Calculated properties

BaEr2Te4 in Pnma was studied in DD-r2SCANH (remark: 4f levels left out), where its DD-r²SCANH direct–fundamental gap difference Eg,dir − Eg equals 0.00 eV.

Within HSE06 (on a learned potential's structures, which DFT didn't relax again where its forces were small, with any size correction from that potential's own relaxations, and in HSE06's lattice), NiMnF6 in R-3 is found to have a F vacancy migration barrier along the lowest-energy path (HSE06) of 1.184 eV.

The (011) face of YScAl in Cmcm was studied in r2SCAN, where its surface energy σ equals 1.39 J/m².

Within r2SCAN, Zr2AlGe in Amm2 is found to have a ΔHf of -0.77 eV/atom.